Simulation summary

crystal  system  functional  remark  result
SiH4 on aminated m-HfO2(001) (3.8 bridging NH2 and 3.8 bridging OH per nm²)  associative (non-dissociative) adsorption at 0.95 nm⁻²  r²SCAN+rVV10  not checked against measurements; the surface is metastable, as it has a lower form  adsorption energy (negative if bound) -0.34 eV
Al(CH3)3 adsorbed on Al/Ni-terminated NiAl(110)  -  optB88-vdW//rev-vdW-DF2  the same calculation in rev-vdW-DF2 missed its lab check  adsorption energy (negative if bound) -0.93 eV; formation energy (against Al(s), CH4(g) and H2(g)) 0.89 eV
Al(iPr-amd)I2 adsorbed on Al-terminated θ-CuAl2(001)  iPr-amd: N,N'-diisopropylacetamidinate  rev-vdW-DF2  this method missed its lab check; some starts fell apart, so it may be short-lived  adsorption energy (negative if bound) -1.40 eV; formation energy (against Al(s), CH4(g), NH3(g), HI(g) and H2(g)) 1.86 eV
MeSO3H adsorbed on amorphous Si2N2O with 1.7 NH2, 3.4 OH and 3.4 NH per nm²  associative (non-dissociative) adsorption at 0.85 nm⁻²  HSE06-D3//r²SCAN+rVV10  not checked against measurements; one small patch, and a learned potential made the glass; the surface is metastable, as it has a lower form; at best metastable, as a reacted form is lower in r2SCAN+rVV10  adsorption energy (negative if bound) -1.20 eV
AlMeCl2 adsorbed on bare cubic TaN(100), distorted  associative (non-dissociative) adsorption at 0.65 nm⁻²  r²SCAN+rVV10  this method missed its lab check; the thin slab distorts; counts from the monomer, though the vapour can be largely dimers; the surface is metastable, as it has a lower form  adsorption energy (negative if bound) -3.20 eV
SiMe3(NMe2) adsorbed on Si(100)-(2×1), with one NH2 and one H on each dimer, and every NH2 on the same side of the row  associative (non-dissociative) adsorption at 0.85 nm⁻²  rev-vdW-DF2//r²SCAN+rVV10  not checked against measurements  adsorption energy (negative if bound) -0.50 eV
CH4* on Ru(10-11)  -  r²SCAN+rVV10//rev-vdW-DF2  the same calculation in rev-vdW-DF2 missed its lab check  adsorption energy (negative if bound) -0.27 eV
SiMe2(NMe2)2 adsorbed on amorphous Si3N4 with 4.3 NH2 and 4.3 NH per nm²  associative (non-dissociative) adsorption at 0.86 nm⁻²  ωB97M-V//r²SCAN+rVV10  not checked against measurements; one small patch, and a learned potential made the glass; the surface is metastable, as it has a lower form  adsorption energy (negative if bound) -0.87 eV